First-principles data

According to r2SCAN ΔSCF on r2SCAN+rVV10 geometries, an N atom (in C6H20N3Sn, which has no bond to the surface; bonded to H, 2 C and Sn; donating an H bond to O; one of 2 alike) of reacted Sn(NMe2)4 (split into C6H20N3Sn (with H2 from the slab, with no bond to the surface) and C2H7N (with H from the slab, with no bond to the surface)) on (111) face of TiN with a full O adlayer, one-third H-capped, occupying the positions of the missing next N layer (θ = 1.08 nm⁻²) (remark: its lab check passed, but had no case like this; an idealized termination; other products may be lower; the hole is probably overscreened in this small cell) has a N 1s binding energy (referenced to the Fermi level, calibrated to one measured line) of 400.39 eV, a N 1s binding energy shift relative to the substrate peak of 3.17 eV and a ΔBE_final(N 1s) vs. substrate peak of 2.25 eV.
According to HSE06 on r2SCAN+rVV10 geometries, polar orthorhombic (Pca21) Hf0.5Zr0.5O2 with Al on 6.25% of the cation sites and compensating vacancies on 1.56% of the O sites ((111) film at +2% biaxial strain, one quasi-random Hf15Zr15Al2O63 cell, uniform polarization reversal with oxygen crossing the cation planes, through Pbcm) (remark: not checked against measurements) has a polarization reversal barrier of 180.3 meV per formula unit.
At the r2SCAN+rVV10 level, one Ru atom on defect-free freestanding single-layer InSe (remark: this method missed its lab check) shows a binding strength at the deepest site, measured from the isolated atom (positive if bound) of 4.61 eV and a relative energy of the deepest site (zero: Ru atom in its bulk) of 2.06 eV.
At the r2SCAN + Boltzmann transport with a constant mean free path level, YPd2Si2 in I4/mmm, tetragonal (crystal structure from r2SCAN) (remark: not checked against measurements) shows a transverse orbital magnetoresistance ratio averaged over three axes for field times mean free path of 100 T nm of 0.76 %, a transverse orbital magnetoresistance ratio averaged over three axes for field times mean free path of 1000 T nm of 23 %, a longitudinal orbital MR ratio [ρ(B) − ρ(0)]/ρ(0) at Bℓ = 100 T nm, three-axis mean of 0.29 % and a longitudinal orbital MR ratio [ρ(B) − ρ(0)]/ρ(0) at Bℓ = 1000 T nm, three-axis mean of 12 %.
According to r2SCAN ΔSCF on r2SCAN+rVV10 geometries, an In atom (in C2H6In; bonded to 2 C, and to 2 O of the surface) of the adsorbed product of the step O-H* + InMe3 → O-InMe2* + CH4 on hydroxylated anatase TiO2(001) surface (4.7 terminal OH/nm²) (θ = 0.78 nm⁻²) (remark: not checked against measurements; the real surface's full reconstruction is left out; the product may have lower forms) has an In 3d5/2 core-level shift vs. In bonded to 3 C in gas-phase TMIn of -0.50 eV, an initial-state part of the In 3d5/2 shift (relative to In bonded to 3 C in gaseous InMe3) of 0.69 eV and a final-state (screening) part of the In 3d5/2 shift (relative to In bonded to 3 C in gaseous InMe3) of -1.19 eV.
At the harmonic transition-state theory on rev-vdW-DF2 level, the reaction Cu(hfac)(vtms)* → Cu(CF3C(O)CC(CF3)O)(vtms)* + H* on Al-terminated θ-CuAl2(001) precovered with 5.5 CH3 per nm² (1.83 nm² cell, hfac: hexafluoroacetylacetonate, vtms: vinyltrimethylsilane, SiC5H12) (remark: this method missed its lab check on clean surfaces' barriers; the surface itself rearranges; the layer rearranges into a higher form than its reference, and a lower one may exist; it may split as it lands; may be too fast, as any rise to the separated fragments isn't counted) shows a decadic logarithm of the forward rate coefficient in s⁻¹ at 200 °C of -6.8, a decadic logarithm of the forward rate coefficient in s⁻¹ at 300 °C of -3.2 and a decadic logarithm of the forward rate coefficient in s⁻¹ at 400 °C of -0.7.
According to ωB97M-V//ωB97X-D3(BJ), the gas-phase dissociative ionization e⁻ + In(allyl)2 → In(allyl)⁺ + allyl + 2 e⁻ (remark: not checked against measurements) has a thermochemical onset at 0 K of 7.20 eV.
According to a collision-limit estimate on r2SCAN-D4//PBE0-D3(BJ), the gas-phase reaction MoCl4(OiPr) → MoCl4 + OiPr (remark: not checked against measurements) has an upper-bound log10 k(p→∞) at 200 °C, with k in s⁻¹ of -7.7, an upper-bound log10 k(p→∞) at 300 °C, with k in s⁻¹ of -3.0 and an upper-bound log10 k(p→∞) at 400 °C, with k in s⁻¹ of 0.2.
At the transition-state theory on rev-vdW-DF2//r2SCAN+rVV10 level, the reaction [CH3O3S]* + Ru(tmm)(CO)3 → [CH3O3S]Ru(tmm)(CO)2* + CO (Ru(tmm)(CO)3 = tricarbonyl(trimethylenemethane)ruthenium) at a full inhibitor layer of methanesulfonic acid (bound by MeSO3H + OH* → CH3SO3* + H2O; 3.4 per nm²) on amorphous SiO2 surface bearing 4.1 OH groups per nm² (A = 1.45 nm², P = 10 Pa) (remark: not checked against measurements; from a constrained structure, not a true saddle; one patch of a glass that a learned potential made; the slab has a lower form; with estimated vibrations) shows a kB T² d ln k/dT for the reaction from the adsorbed state at 250 °C of 2.32 eV, a log10 of the forward rate constant from the adsorbed state (s⁻¹) at 250 °C of -10.4, a log10 of the backward rate constant (s⁻¹) at 250 °C of 8.8 and a log10 of the probability of reaction per gas-surface collision at 250 °C of -23.9.
At the rev-vdW-DF2 level, a 4-atom Mg cluster on the bare α-Al2O3(0001) surface (not reacted with the substrate) (remark: the same calculation in r2SCAN+rVV10 missed its lab check; the flat form isn't level) shows an energy of the heaped or upright form less the flat-lying form of 0.09 eV.
According to ωB97X-D3(BJ), gaseous SiMe3I⁺ (doublet, cation of: iodotrimethylsilane) has a distance from the silicon centre to a ligand carbon atom of 1.840 angstrom, an interatomic distance d(Si-I) of 2.639 angstrom, a narrowest C–Si–C angle of 116 degrees, a largest C–Si–C bond angle of 117 degrees, a smallest ∠(C–Si–I) of 97 degrees and a θ_max(C–Si–I) of 103 degrees.
At the HSE06 ΔSCF on r2SCAN+rVV10 geometries level, a C atom (in C2H5Al; bonded to 2 H, C and Al) of the adsorbed product of the step N-H* + N-AlEt2* → (N)2AlEt* + C2H6 (earlier: AlEt3 monomer binds at N-H and loses Et as C2H6) on AlN(10-10) fully covered with Al-NH2 and N-H groups (one NH2 per top Al, one H per top N) (θ = 1.08 nm⁻²) (remark: its lab check passed, but had no case like this; the product may have lower forms) shows a C 1s BE (vs. E_vac of the adsorbate-free surface, one-point calibration to experiment) of 287.99 eV.
According to r2SCAN meta-GGA, h-BN-like bulk AlN (layers kept flat) with 2.08% cation-site Zn and 2.08% anion-site O substitution (fully relaxed, single Al47ZnN47O SQS) (remark: the same calculation in HSE06 missed its lab check) has a theoretical bandgap energy (counting any defect levels) of 3.93 eV.
According to HSE06 (partly with r2SCAN force constants) + T-matrix and Boltzmann transport, germanium on the antimony site in zinc blende aluminum antimonide (q = -1, without phonon-carrier scattering) (remark: the same calculation in r2SCAN missed its lab check on dopants that give free carriers; the defect's scattering is probably a little low) has a lattice thermal conductivity (LTC) with 1 × 10^17 defects/cm^3 at T = 300 K of 68.5 W/(m K), a κL at 300 K with 1 × 10¹⁸ defects/cm³ of 68.0 W/(m K), a kL (300 K, defect conc. 1e19 cm⁻³) of 63.3 W/(m K), a κL at 300 K with 1 × 10²⁰ defects/cm³ of 45.1 W/(m K) and a phononic thermal conductivity at 300 K with 1 × 10²¹ defects per cubic centimetre of 20.8 W/(m K).
According to r2SCAN meta-GGA, oxygen vacancy with incorporated chlorine near the interface between amorphous Al2O3 and the amorphous InGaZnO4 beneath it (in the amorphous InGaZnO4, 6.4 Å away from interface 1) (remark: one site in one model; the defect moves or rebonds away from this site; a lower structure may be missing; includes a wider rearrangement of the stack; not checked against measurements) has a binding energy with respect to atomic Cl (positive = exothermic binding), q = +2 → +2 of 0.53 eV, a dissociation energy for release of a free Cl atom, EF = E_VBM of a-InGaZnO4 of 0.53 eV, an Eb(Cl) at EF = midgap of a-InGaZnO4 (vs. free Cl atom, Eb > 0 means bound) of 1.09 eV and an E_bind of Cl (isolated-atom reference, positive = stable against loss of the atom), EF at the amorphous InGaZnO4 CBM of 1.84 eV.
According to ωB97X-D3(BJ), the gas-phase oxidative addition Rh(C2H4)Cp + CH3OH → RhH(C2H4)(CH3O)Cp has a Hirshfeld charge of the rhodium atom in the product of 0.42 e.
At the rev-vdW-DF2 level, sulfur-doped penta-PdS2 monolayer, sulfur on the palladium site, free-standing shows a lowest-energy charge state for a mid-gap Fermi level of 0.00 e.
At the r2SCAN meta-GGA level, an In atom (bonded to 5 O; 3.97 Å from the defect) at an O vacancy (charge +2; the missing O was bonded to 4 In; nearest metals In at 2.4 Å, In at 2.4 Å, In at 2.5 Å, In at 2.7 Å and Zn at 3.0 Å) in non-crystalline In-Zn oxide of metal composition In:Zn = 1:2 (remark: such values missed their lab check, which had only other elements; a learned potential made the glass; the structure isn't a minimum in HSE06) shows a ¹¹⁵In nuclear quadrupole coupling constant (C_Q) of 247 MHz and a ηQ of 0.73.
According to r2SCAN+rVV10 with HSE06 band edges, the carbon interstitial in GeAsSe in Pnna, orthorhombic (remark: a lower state may be missing; such peaks were too low in GaN) has an emission peak energy for radiative electron capture in charge state +1 of 1.14 eV.
According to r2SCAN meta-GGA, Ba on Hf's site in monoclinic HfO2 in P21/c (net spin 1 μB at charge +1 and 0 μB at charge 0) (remark: such values missed their lab check) has an effective phonon energy at charge +1, +1/0 configuration coordinate of 24 meV, an E(q = 0, Req of q = +1) − E(q = 0, Req of q = 0) of 1.15 eV, a dimensionless Huang–Rhys coupling constant S for the defect relaxing in charge state 0 from its charge +1 geometry of 31, an effective phonon energy at charge 0, +1/0 configuration coordinate of 31 meV and an emission bandwidth at 0 K for electron capture by a center of charge +1 of 0.57 eV.
According to r2SCAN on HSE06 geometries, the tungsten interstitial in 4H-silicon carbide (4H polytype, charge +3, spin 1/2, about Cs symmetry, nucleus: W with 6 C at 1.98 to 2.48 Å and 5 Si at 2.25 to 2.50 Å, part of the defect and with the most spin) (remark: transition-metal guests' couplings missed their lab check; the orbital term is left out, and may be large; the isotropic part lacks core polarization; in a test radical the isotropic part was over 25% off the all-electron value) has an axial hyperfine parameter b for ¹⁸³W (with A∥ = a + 2b) of -13.8 MHz.
At the r2SCAN+rVV10//rev-vdW-DF2 level, the reaction Ru(C6H6)(chd)(g) + 6 Al(C2H5)3(g) → RuAl6(s) + 2 C6H6(g) + 17/2 C2H4(g) + 19/2 C2H6(g) + 1/2 H2(g) (chd: 1,3-cyclohexadiene) (remark: this method missed its lab check, putting depositions too far uphill) shows a ΔEel for the reaction of -2.68 eV, a Gibbs free energy change at 200 °C for gaseous reactants and products each at 1 bar of -11.07 eV, a Gibbs free energy change at 300 °C for gaseous reactants and products each at 1 bar of -12.70 eV and a Gibbs free energy change at 400 °C for gaseous reactants and products each at 1 bar of -14.28 eV.
According to HSE06 hybrid DFT, rhodium on the zirconium site in monoclinic zirconium dioxide in P2_1/c, monoclinic (N↑ − N↓ equivalent to 1 μB at q = -4 and 0 μB at q = -5, higher-lying local minimum at q = -4) (remark: one charge is never the lowest (negative U); it has rearranged away from the named sites; such energies were too low in their lab check) has a vertical absorption energy for exciting an electron from the defect at charge -5 to the conduction band of 1.86 eV.
According to rev-vdW-DF2, CH3C(CH2)NH2 adsorbed on Ni/Si-terminated NiSi(111) has a ΔE_ZPE upon adsorption of 0.08 eV, a net Bader charge of the adsorbate of -1.25 e, an adsorption-induced work function change at a coverage of one adsorbate per 1.16 nm² of -0.94 eV and a highest-frequency harmonic mode of the adsorbate of 3313 cm^-1.